DFT results

GGA-PBEsol run on PdCr2 (P4/nmm), at 2 GPa finished: lowest optical-branch frequency at the BZ center (negative for an imaginary mode) = 91.86 cm⁻¹
HSE run on SnAu7 (Fm-3m) finished: lowest optical-branch frequency at the BZ center (negative for an imaginary mode) = 35.02 cm⁻¹
HSE run on GaRuAg (Pmmm) finished: lowest optical-branch frequency at the BZ center (negative for an imaginary mode) = 66.31 cm⁻¹
r²SCAN run on AuPdTi (I4mm) finished: lowest optical-branch frequency at the BZ center (negative for an imaginary mode) = 130.9 cm⁻¹
GGA-PBEsol run on rutile NbO2 (P42/mnm), on the lattice of MoO2 finished: lowest optical-branch frequency at the BZ center (negative for an imaginary mode) = -67.46 cm⁻¹
DFT-LDA run on ScCoFeGe2 (I-4m2) finished: lowest optical-branch frequency at the BZ center (negative for an imaginary mode) = 147.3 cm⁻¹
PBEsol+D4 run on GaBr2 (C2/m) (remark: doubtful: it relaxed to a cell whose proportions differ from the given one's by over 8%) finished: lowest optical-branch frequency at the BZ center (negative for an imaginary mode) = 29.10 cm⁻¹
SevenNet-l3i5 (machine-learned potential) run on ZrAgRb2OF5 (I4mm) finished: lowest optical-branch frequency at the BZ center (negative for an imaginary mode) = -71.95 cm⁻¹